First-principles data

Crystal & Symmetry & Theory & Result \\
\hline
Al$_{6}$Au$_{3}$Co & P3m1, No. 156 & DFT-r2SCAN & number of electrons in occupied 3d states per Co atom 8.1; barycentre of the filled part of the Co 3d band referenced to the Fermi energy -1.98 eV; number of electrons in occupied 5d states per Au atom 9.5; barycentre of the filled part of the Au 5d band referenced to the Fermi energy -6.59 eV; number of electrons in occupied 3p states per Al atom 2.3; barycentre of the filled part of the Al 3p band referenced to the Fermi energy -4.50 eV \\
Zn$_{5}$Au$_{2}$Ba$_{5}$ & C2/m, No. 12 & DFT-r2SCAN & formation energy per atom -0.35 eV atom⁻¹ \\
CoSeCl & P3m1, No. 156 & DFT-HSE06 & calculated band gap 2.40 eV \\
GaIrHf & P$\bar{6}$2m, No. 189 & DFT-r2SCAN & saturation magnetic polarisation J$_{s}$ 0.017 T; spin polarization ratio at the Fermi level 46 % \\
NpY$_{3}$Rb$_{3}$Te$_{8}$ & R$\bar{3}$m, No. 166 & r2SCAN+rVV10 & m$_{e}$* (∥ ab) 2.4 m0 \\
SnK$_{2}$Sb$_{2}$Se$_{6}$ & P$\bar{3}$, No. 147 & r2SCAN+rVV10 & mean energy of the filled antimony 5s states measured from the valence band edge -8.39 eV; number of electrons in occupied 5p states per Sb atom 2.6; number of electrons in occupied 4p states per Se atom 4.6; mean energy of the filled selenium 4p states measured from the valence band edge -2.05 eV \\
InAu$_{14}$Cr & Amm2, No. 38 & DFT-r2SCAN & formation energy per atom -0.04 eV atom⁻¹ \\
UScSe$_{3}$ & Cmcm, No. 63 & DFT-r2SCAN & NN Sc–Se separation 2.63 angstrom; NN U–Se separation 2.91 angstrom \\
NiV$_{3}$Zr$_{2}$ & R$\bar{3}$m, No. 166 & DFT-r2SCAN & zz component of the Zr electric-field-gradient tensor in its principal axis system -6.12 ×10²¹ V/m²; EFG asymmetry parameter η at the Zr site 0.06; absolute value of eQV_zz/h at the zirconium nucleus 26.0 MHz; highest pure quadrupole resonance frequency of zirconium 7.81 MHz; zz component of the V electric-field-gradient tensor in its principal axis system -2.46 ×10²¹ V/m²; EFG asymmetry parameter η at the V site 0.15 \\
Ti$_{2}$Pu$_{2}$O$_{5}$Te$_{2}$ & I4/mmm, No. 139 & r2SCAN+rVV10 & magnitude of the spin contribution to the plutonium magnetic moment in the presence of SOC 4.13 μB; magnitude of the spin contribution to the titanium magnetic moment in the presence of SOC 0.20 μB; net spin magnetisation including spin-orbit coupling 9.78 μB per formula unit \\
Ga$_{3}$CuPd$_{4}$Y$_{2}$ & P$\bar{4}$m2, No. 115 & DFT-r2SCAN & imaginary part of the interband dielectric function at 3 eV 8.4; imaginary part of the interband dielectric function at 5 eV 6.1 \\
Ag$_{2}$GeF$_{6}$ & P2$_{1}$/c, No. 14 & DFT-r2SCAN & hole band mass in a direction inclined at 3° to [001] 19 m0; hole mass along the b-axis 26 m0; valence-band hole effective mass at an angle of 3° to the reciprocal axis a* 49 m0 \\